First-principles data

At the DFT-PBEsol level, boundary diffusion of Cu in hcp Ru along the (11-21)[1-100] symmetric tilt boundary (remark: the same calculation in r2SCAN missed its lab check) shows an energy difference between substitutional Cu and the most stable state of Cu there of 0.00 eV and an excess energy of the Cu_Ru–V_Ru defect complex over the most favorable Cu state there of 1.99 eV.